Computed values

crystal & symmetry & system & functional & result \\
\hline
Hf10CrSb5 & I422, no. 97 & - & PBE & magnetic moment per atom 0.0 μB/atom \\
Zr3Mo3GaSn & R3, no. 146 & +0.75% uniaxial strain along [1-100] & LDA & volume 18 Å^3/atom \\